heavily doped InP (F-43m) with 3.12% substitution of In by Y ([Y] = 6.1×10²⁰ cm⁻³) (periodically repeated neutral impurity, at the pure host's r2SCAN+rVV10 lattice constants, SOC not included) was studied in r2SCAN (remark: not checked against measurements), where its average energy above the valence band maximum of the Y d level in the conduction band equals 2.46 eV, its lower edge of the resonant Y d level in the CB with respect to the VBM equals 2.30 eV, its energy above the valence band edge of the top of the Y d level in the conduction band equals 2.70 eV, its fractional occupancy f of the Y d resonance in the conduction band equals 0.0 % and its Y character of the Y d level in the conduction band equals 33 %.